First-principles data

- LaRuIrGa2 (I-4m2): PBEsol+DMFT maximum long-time d-shell magnetic moment in the paramagnetic phase 0.071 μ_B, maximum instantaneous local moment of a d shell 1.472 μ_B, quasiparticle mass enhancement 1.055
- ordered TiW0.5Mo0.5SSe3 (Pmm2), (010) in-plane biaxial strain of -1%: PBEsol+DMFT maximum long-time d-shell magnetic moment in the paramagnetic phase 0.194 μ_B, maximum instantaneous local moment of a d shell 1.759 μ_B, quasiparticle mass enhancement 1.082
- Ta2NbN3 (Amm2): PBEsol+DMFT maximum long-time d-shell magnetic moment in the paramagnetic phase 0.000 μ_B, maximum instantaneous local moment of a d shell 1.569 μ_B, quasiparticle mass enhancement 1.030
- Co4Ti3Al (Im-3m): PBEsol+DMFT maximum long-time d-shell magnetic moment in the paramagnetic phase 0.388 μ_B, maximum instantaneous local moment of a d shell 1.608 μ_B, quasiparticle mass enhancement 1.609
- A15 V3Ir: PBEsol+DMFT maximum long-time d-shell magnetic moment in the paramagnetic phase 0.149 μ_B, maximum instantaneous local moment of a d shell 1.850 μ_B, quasiparticle mass enhancement 1.232
- Na2MoOBr5 (I4mm): PBEsol+DMFT (remark: not the ground state) maximum long-time d-shell magnetic moment in the paramagnetic phase 0.965 μ_B, maximum instantaneous local moment of a d shell 1.776 μ_B
- CrIr3 (Pm-3m), +1.5% biaxial strain in the (110) plane, other dimensions held: PBEsol+DMFT maximum long-time d-shell magnetic moment in the paramagnetic phase 1.207 μ_B, maximum instantaneous local moment of a d shell 2.374 μ_B, quasiparticle mass enhancement 1.896
- 2H-vanadium(IV) telluride: PBEsol+DMFT maximum long-time d-shell magnetic moment in the paramagnetic phase 0.813 μ_B, maximum instantaneous local moment of a d shell 2.033 μ_B, quasiparticle mass enhancement 1.792
- CoNiFe (Imm2): PBEsol+DMFT maximum long-time d-shell magnetic moment in the paramagnetic phase 1.994 μ_B, maximum instantaneous local moment of a d shell 2.479 μ_B
- Nb2W3Al (R-3m): PBEsol+DMFT maximum long-time d-shell magnetic moment in the paramagnetic phase 0.084 μ_B, maximum instantaneous local moment of a d shell 1.733 μ_B, quasiparticle mass enhancement 1.050
- ordered MgMo0.5W0.5Se4 (C2): PBEsol+DMFT maximum long-time d-shell magnetic moment in the paramagnetic phase 0.058 μ_B, maximum instantaneous local moment of a d shell 1.778 μ_B
- TiGeP2O (Cc): PBEsol+DMFT maximum long-time d-shell magnetic moment in the paramagnetic phase 0.000 μ_B, maximum instantaneous local moment of a d shell 1.401 μ_B